gas-phase reaction Si(CH3)3(NHSi(CH3)3) + cyclo[OSiH2OSiH2OSiH2] → Si(CH3)3(NHSiH2OSiH2OSiH2OSi(CH3)3), second reactant: a molecular model of a siloxane ring of three Si; surface modeled: silica
functional: ωB97X-D3(BJ)
r(Si–N) of the reacting bond in the first reactant: 1.73 Å
Mayer bond index for the Si-N bond that reacts in the first reactant: 1.08
reaction-centre Si charge in the first reactant by Hirshfeld partitioning: 0.42 e
length of the silicon–oxygen bond that reacts in the second reactant: 1.64 Å
MBO of the reacting Si–O bond in reactant 2: 1.11
Hirshfeld charge of the reacting Si atom in the second reactant: 0.51 e

SiF3-NHSi(OH)3 cluster model of silicon nitride at the third transition state of Si–N cleavage by OH⁻(aq), 3 further explicit waters, etchant at 1 mol/L, associative path; at this point: 2 H transfers
functional: B3LYP-D4/C-PCM
r(Si–N_leaving): 1.889 Å
magnitude of the imaginary frequency ν‡: 1055 cm⁻¹

third transition state in the aqueous cleavage of the Si-N bond of Si(NH2)F2-NH2 (a cluster model of silicon nitride) by F⁻, 3 further explicit waters, etchant at 1 mol/L, associative path; at this point: 2 H transfers
functional: B3LYP-D4/C-PCM
r(Si–N_leaving): 1.791 Å
magnitude of the imaginary frequency ν‡: 601 cm⁻¹

the third intermediate in the aqueous cleavage of the Si-N bond of Si(OH)3-NH2 (a cluster model of silicon nitride) by F⁻, 3 further explicit waters, etchant at 1 mol/L, associative path; at this point: adduct
functional: B3LYP-D4/C-PCM
r(Si–N_leaving): 2.015 Å
d(Si–F) of the new bond: 1.737 Å
angle between the newly formed bond and the leaving-group bond: 172 deg

aqueous Si(OH)-NH at a corner of the cage Si4(NH)6, whose other corners bear H, before any attack on the bond shown by the dash
functional: B3LYP-D4/C-PCM
r(Si–N_leaving): 1.742 Å

first transition state in the aqueous cleavage of the Si-N bond of Si(NH2)2F-N(SiH3)2 (a cluster model of silicon nitride) by water, 3 further explicit waters, in pure water, associative path; at this point: Si-O forms
functional: B3LYP-D4/C-PCM
r(Si–N_leaving): 1.734 Å
magnitude of the imaginary frequency ν‡: 67 cm⁻¹
Si-O distance (forming bond): 2.444 Å
angle of the bond being formed to the leaving-group bond: 83 deg

second transition state for H3PO4-assisted hydrolysis of the Si–N bond in the silicon nitride cluster model Si(NHSiH3)(NH2)2-NHSiH3 in aqueous solution, 3 further explicit waters, etchant at 1 mol/L, associative path; at this point: H transfer
functional: B3LYP-D4/C-PCM
r(Si–N_leaving): 1.736 Å
magnitude of the imaginary frequency ν‡: 947 cm⁻¹

third intermediate in the aqueous cleavage of the Si-N bond of SiF3-N(SiH3)2 (a cluster model of silicon nitride) by water (helped by F⁻), 3 further explicit waters, etchant at 1 mol/L, associative path; at this point: adduct
functional: B3LYP-D4/C-PCM
r(Si–N_leaving): 1.843 Å
d(Si–O) of the new bond: 1.776 Å
angle between the newly formed bond and the leaving-group bond: 93 deg

the second transition state in the aqueous cleavage of the Si-N bond of Si(OSiH3)2(OH)-NHSiH3 (a cluster model of silicon oxynitride) by OH⁻, 3 further explicit waters, etchant at 1 mol/L, associative path; at this point: H transfer
functional: B3LYP-D4/C-PCM
r(Si–N_leaving): 1.928 Å
magnitude of the imaginary frequency ν‡: 1020 cm⁻¹

first intermediate in the aqueous cleavage of the Si-N bond of Si(OSiH3)2(OH)-NHSiH3 (a cluster model of silicon oxynitride) by water (helped by H3PO4), 3 further explicit waters, etchant at 1 mol/L, associative path; at this point: adduct
functional: B3LYP-D4/C-PCM
r(Si–N_leaving): 1.975 Å

the third intermediate in the aqueous cleavage of the Si-N bond of Si(NH2)F2-N(SiH3)2 (a cluster model of silicon nitride) by HF2⁻, 3 further explicit waters, etchant at 1 mol/L, associative path; at this point: adduct
functional: B3LYP-D4/C-PCM
r(Si–N_leaving): 1.823 Å
d(Si–O) of the new bond: 1.817 Å
angle between the newly formed bond and the leaving-group bond: 93 deg

second intermediate in the aqueous cleavage of the Si-N bond of Si(NH2)2F-NHSiH3 (a cluster model of silicon nitride) by F⁻ with NH4⁺, 3 further explicit waters, etchant at 1 mol/L, its parts already together, associative path; at this point: adduct
functional: B3LYP-D4/C-PCM
r(Si–N_leaving): 1.860 Å

first intermediate in the aqueous cleavage of the Si-N bond of Si(OH)2-NH in the ring Si(OH)2NH(SiH2NH)2 (a cluster model of silicon nitride) by acid hydrolysis with H3O⁺, 3 further explicit waters, etchant at 1 mol/L, associative path; at this point: adduct
functional: B3LYP-D4/C-PCM
r(Si–N_leaving): 1.966 Å

fourth transition state in the aqueous cleavage of the Si-N bond of Si(OSiH3)(NH2)2-NHSiH3 (a cluster model of silicon oxynitride) by HF, 3 further explicit waters, etchant at 1 mol/L, associative path; at this point: H transfer
functional: B3LYP-D4/C-PCM
r(Si–N_leaving): 2.021 Å
magnitude of the imaginary frequency ν‡: 1012 cm⁻¹

the second intermediate in the aqueous cleavage of the Si-N bond of Si(OH)3-NH2 (a cluster model of silicon nitride) by F⁻, 3 further explicit waters, etchant at 1 mol/L, associative path; at this point: adduct
functional: B3LYP-D4/C-PCM
r(Si–N_leaving): 1.960 Å
d(Si–F) of the new bond: 1.722 Å
angle between the newly formed bond and the leaving-group bond: 175 deg

the first intermediate in the aqueous cleavage of the Si-N bond of SiCl(OH)2-NHSiH3 (a cluster model of nitride with leftover Cl) by acid hydrolysis with H3O⁺, 3 further explicit waters, etchant at 1 mol/L, associative path; at this point: adduct
functional: B3LYP-D4/C-PCM
r(Si–N_leaving): 1.940 Å

the third transition state in the aqueous cleavage of the Si-N bond of Si(NH2)3-N(SiH3)2 (a cluster model of silicon nitride) by water (helped by ethylenediamine), 3 further explicit waters, etchant at 1 mol/L, associative path; at this point: Si-N breaks
functional: B3LYP-D4/C-PCM
r(Si–N_leaving): 3.035 Å
magnitude of the imaginary frequency ν‡: 42 cm⁻¹

fifth transition state in the aqueous cleavage of the Si-N bond of Si(NH2)2F-NHSiH3 (a cluster model of silicon nitride) by HF2⁻, 1 further explicit water, etchant at 1 mol/L, associative path; at this point: H transfer
functional: B3LYP-D4/C-PCM
r(Si–N_leaving): 2.046 Å
magnitude of the imaginary frequency ν‡: 1009 cm⁻¹

Si(OH)3-NHSi(OH)3 in water, before any attack on the bond shown by the dash
functional: B3LYP-D4/C-PCM
r(Si–N_leaving): 1.708 Å

fourth intermediate in the aqueous cleavage of the Si-N bond of Si(NH2)2(OH)-NHSiH3 (a cluster model of silicon nitride) by HF with HCl, 3 further explicit waters, etchant at 1 mol/L, its parts already together, associative path; at this point: adduct
functional: B3LYP-D4/C-PCM
r(Si–N_leaving): 1.954 Å
d(Si–F) of the new bond: 1.711 Å
angle between the newly formed bond and the leaving-group bond: 88 deg

the third transition state in the aqueous cleavage of the Si-N bond of SiF3-NHSiH3 (a cluster model of silicon nitride) by HF2⁻, 3 further explicit waters, etchant at 1 mol/L, associative path; at this point: Si-O forms
functional: B3LYP-D4/C-PCM
r(Si–N_leaving): 1.896 Å
magnitude of the imaginary frequency ν‡: 72 cm⁻¹
Si-O distance (forming bond): 3.185 Å
angle of the bond being formed to the leaving-group bond: 84 deg

second transition state in the aqueous cleavage of the Si-N bond of Si(OH)3-NH2 (a cluster model of silicon nitride) by acid hydrolysis with H3O⁺, no further explicit waters, etchant at 1 mol/L, associative path; at this point: Si-N breaks and H transfer
functional: B3LYP-D4/C-PCM
r(Si–N_leaving): 2.931 Å
magnitude of the imaginary frequency ν‡: 193 cm⁻¹

third transition state in the aqueous cleavage of the Si-N bond of Si(NH2)2-NH in the ring Si(NH2)2NH(SiH2NH) (a cluster model of silicon nitride) by water, 3 further explicit waters, in pure water, associative path; at this point: Si-N breaks and H transfer
functional: B3LYP-D4/C-PCM
r(Si–N_leaving): 2.147 Å
magnitude of the imaginary frequency ν‡: 493 cm⁻¹

second intermediate in the aqueous cleavage of the Si-N bond of Si(NHSiH3)2(NH2)-NHSiH3 (a cluster model of silicon nitride) by water, 3 further explicit waters, in pure water, associative path; at this point: adduct
functional: B3LYP-D4/C-PCM
r(Si–N_leaving): 2.090 Å
d(Si–O) of the new bond: 1.604 Å
angle between the newly formed bond and the leaving-group bond: 91 deg

first intermediate in the aqueous cleavage of the Si-N bond of Si(NH2)2(OH)-NHSiH3 (a cluster model of silicon nitride) by HF2⁻ with NH4⁺, 3 further explicit waters, etchant at 1 mol/L, its parts already together, associative path; at this point: adduct
functional: B3LYP-D4/C-PCM
r(Si–N_leaving): 1.737 Å
d(Si–F) of the new bond: 1.720 Å
angle between the newly formed bond and the leaving-group bond: 90 deg

formation of Ru(N(CH3)2)Cl3 and SiH3Cl from RuCl4 and SiH3N(CH3)2 by gas-phase ligand exchange
functional: ωB97X-D3(BJ)
length of the silicon–nitrogen bond that reacts in the second reactant: 1.72 Å
MBO of the reacting Si–N bond in reactant 2: 1.11
Hirshfeld partial charge on the Si atom of the second reactant: 0.34 e

first intermediate of aqueous Si-N bond cleavage by H2O, assisted by H3PO4, in SiH(OH)2-NHSiH3 (silicon nitride cluster model), 3 further explicit waters, etchant at 1 mol/L, associative path; at this point: adduct
functional: B3LYP-D4/C-PCM
r(Si–N_leaving): 1.978 Å

fourth intermediate in the aqueous cleavage of the Si-N bond of Si(NH2)2(OH)-NHSiH3 (a cluster model of silicon nitride) by H2F3⁻, 3 further explicit waters, etchant at 1 mol/L, associative path; at this point: adduct
functional: B3LYP-D4/C-PCM
r(Si–N_leaving): 1.960 Å

third transition state in the aqueous cleavage of the Si-N bond of Si(NH2)2-NH in the ring Si(NH2)2NH(SiH2NH) (a cluster model of silicon nitride) by acid hydrolysis with H3O⁺, 3 further explicit waters, etchant at 1 mol/L, associative path; at this point: 2 H transfers
functional: B3LYP-D4/C-PCM
r(Si–N_leaving): 1.821 Å
magnitude of the imaginary frequency ν‡: 690 cm⁻¹

fourth transition state in the aqueous cleavage of the Si-N bond of Si(NH2)3-N(SiH3)2 (a cluster model of silicon nitride) by HF, 3 further explicit waters, etchant at 1 mol/L, associative path; at this point: 2 H transfers
functional: B3LYP-D4/C-PCM
r(Si–N_leaving): 2.072 Å
magnitude of the imaginary frequency ν‡: 1000 cm⁻¹

first Si-N cleavage intermediate (silicon nitride cluster model Si(NH2)3-NH2, etching species OH⁻, aqueous), 3 further explicit waters, etchant at 1 mol/L, associative path; at this point: adduct
functional: B3LYP-D4/C-PCM
r(Si–N_leaving): 1.791 Å
d(Si–O) of the new bond: 1.820 Å
angle between the newly formed bond and the leaving-group bond: 90 deg

intermediate in the aqueous cleavage of the Si-N bond of Si(OH)3-NHSiH3 (a cluster model of silicon nitride) by HF with H3PO4, 3 further explicit waters, etchant at 1 mol/L, its parts already together, associative path; at this point: adduct
functional: B3LYP-D4/C-PCM
r(Si–N_leaving): 1.995 Å
d(Si–F) of the new bond: 1.696 Å
angle between the newly formed bond and the leaving-group bond: 176 deg